Computed values

[r2SCAN meta-GGA] NbOs (space group P4/mmm): bulk elastic modulus = 281 GPa
[r2SCAN meta-GGA] 8H-zinc monosulfide (remark: no self-trapped carrier was found): STH binding energy = 0.00 eV
[HSE06 hybrid DFT] ordered OsGa0.5Al1.5 (space group Amm2): calculated smallest direct gap = 0.96 eV, calculated band gap including spin-orbit coupling = 0.97 eV
[r2SCAN meta-GGA] Ba3Ca3Au2Si (space group P-62m): mean energy for a set of vacant lattice sites = 0.51 eV
[r2SCAN meta-GGA] Ti3CoNi2Ga3 (space group P-6): magnetic moment per atom = 0.02 μB per atom
[r2SCAN meta-GGA] BeAl2SiO6 (space group Pmna): modulus of elasticity in shear = 148 GPa, Young modulus = 363 GPa
[HSE06 hybrid DFT] zinc aluminum telluride (space group Ama2): magnetic moment per atom = 0.00 μB per atom
[r2SCAN meta-GGA] hafnium vanadate (space group P21/c): E_f = -2.92 eV atom⁻¹